Simulation summary

monoclinic HfO2 (space group P21/c), Se on O's site, charge -1, spin 1/2, on the O site with 3 Hf at a mean 2.08 Å, about C1 symmetry by r2SCAN on HSE06 geometries → total spin population on the Hf atoms 0.67 electrons, total spin population on the O atoms 0.32 electrons, total spin population on the Se atoms 0.01 electrons